{"formula": "cadmium iodide", "sg": "R3m", "case": "atomically thin sheet, 3 layers", "xc": "PBE+D3(BJ)", "mean nearest-neighbour (NN) spacing [Å]": 3.003, "thickness between the outermost atoms [Å]": 17.21, "mean interlayer d-spacing [Å]": 6.866}
{"formula": "WTiO4 (010) surface", "sg": "Cmmm", "case": "10.4 Å film", "xc": "PBE", "mean nearest-neighbour (NN) spacing [Å]": 1.949, "slab thickness between the outermost nuclei [Å]": 9.713, "smallest interatomic separation [Å]": 1.859}
{"formula": "lanthanum yttrium oxide (11-20) surface", "sg": "P3m1", "case": "9.5 Å film", "xc": "PBE", "mean nearest-neighbour (NN) spacing [Å]": 2.256, "slab thickness between the outermost nuclei [Å]": 8.000, "smallest interatomic separation [Å]": 2.140}
{"formula": "MnTiI6", "sg": "R3", "case": "atomically thin sheet, 1 layer", "xc": "rev-vdW-DF2", "mean nearest-neighbour (NN) spacing [Å]": 2.770, "thickness between the outermost atoms [Å]": 3.216, "cell length a [Å]": 7.015}